Computed values

With HSE06+D3(BJ), we obtain for monoclinic As2S3 in P2_1/m, no. 11 (in the Sb2S3 lattice) a CBM effective mass of 0.17 m₀. With r²SCAN, we obtain for monoclinic Zr5VC6 in C2/m, no. 12 (-2.25% (001) biaxial strain) a near-Fermi-level density of states (DOS, window half-width ≈ 0.4 eV) of 0.254 states/eV per atom, a total energy per atom referenced to zero strain of 21.66 meV atom⁻¹ and a mean in-plane stress σ∥ (positive = tensile) of -12.76 GPa. With PET-MAD-S 1.6 (machine-learned potential), we obtain for tetragonal Zn3Se2Te in I-4m2, no. 119 an atomic volume of 24.6 Å^3/atom. Calculations on monoclinic Ag2PdSn in P2_1/m, no. 11 with r²SCAN yield a shortest Pd–neighbor distance in the first coordination shell of 2.777 Å and a largest Pd–ligand distance in the first coordination shell of 3.061 Å. With GGA-PBEsol, we obtain for tetragonal Co5AlCu in I4mm, no. 107 (+1.6% (001) biaxial strain) a calculated VBM–CBM gap of 0.00 eV. Calculations on SrSi2-type BaSi2 (under an applied pressure of 1.5 GPa) with HSE yield a calculated VBM–CBM gap of 0.37 eV. Measurements on BaSi2 (orthorhombic BaSi2 type, Pnma) at ambient pressure find a band gap of 1.3 eV (300 K, indirect). Calculations on rhombohedral Au5In in R32, no. 155 with AM05 (remark: without LO-TO splitting) yield a top zone-centre optical mode of 160 cm⁻¹. Calculations on hexagonal PtCo3Ge2 in P-6m2, no. 187 with GGA-PBEsol yield a ΔEf of -0.11 eV per atom. Calculations on NaLiGeTeO6 in R3 with HSE yield an atomic volume of 11.8 Å^3/atom. With SCC-DFTB+LJ (tight binding), we obtain for triclinic C38H52N2O2 in P-1, no. 2 (remark: doubtful) a CBM effective mass of 8.09 m₀. With r²SCAN, we obtain for Co2B in P63/mmc a ΔEf of 0.01 eV per atom. With GGA-PBEsol, we obtain for hexagonal Sc3C2Ge in P6_3/mmc, no. 194 (-1.5% (11-20) biaxial strain) an out-of-plane strain normal to (11-20) of 1.548 %.